DFT (PBE) run on Ca2ZrHfO6 (space group P4mm) finished: total-energy difference E − E_P4/mmm = -52.70 meV atom⁻¹
DFT (PBEsol) run on AuIn (space group Fm-3m) (remark: doubtful: it includes the strain energy of another functional's geometry) finished: total-energy difference E − E_P4/mmm = -44.89 meV atom⁻¹
revPBE run on TiHfPb2O6 (space group No. 99) (remark: doubtful: it includes the strain energy of another functional's geometry) finished: total-energy difference E − E_P4/mmm = -35.47 meV atom⁻¹
rSCAN run on TiZrCa2O6 (space group No. 38) (remark: doubtful: it includes the strain energy of another functional's geometry) finished: total-energy difference E − E_P4/mmm = -37.23 meV atom⁻¹
DFT (r2SCAN) run on Pb2ZrTiO6 (space group P4mm) finished: total-energy difference E − E_P4/mmm = -44.04 meV atom⁻¹
vdW-DF-cx run on ordered Mg0.5Zn0.5O (space group No. 166) finished: total-energy difference E − E_P4/mmm = 5.20 meV atom⁻¹
DFT (PBEsol) run on TiSnSr2O6 (space group No. 123), P4mm symmetry prior to optimization finished: total-energy difference E − E_P4/mmm = 0.00 meV atom⁻¹
DFT (r2SCAN) run on lithium indium oxide (LiInO2) (space group No. 194) finished: total-energy difference E − E_P4/mmm = -277.5 meV atom⁻¹
DFT-LDA run on rock-salt indium arsenide (space group No. 225) (remark: doubtful: it includes the strain energy of another functional's geometry) finished: total-energy difference E − E_P4/mmm = -198.4 meV atom⁻¹
DFT-LDA run on CuIn (space group R-3m) (remark: doubtful: it includes the strain energy of another functional's geometry) finished: total-energy difference E − E_P4/mmm = 46.10 meV atom⁻¹
r2SCAN+D3(BJ) run on NaBiS2 (space group Fdd2) (remark: doubtful: it includes the strain energy of another functional's geometry) finished: total-energy difference E − E_P4/mmm = -67.73 meV atom⁻¹
EAM (force field) run on L11 CuNi (space group No. 166) finished: total-energy difference E − E_P4/mmm = -8.59 meV atom⁻¹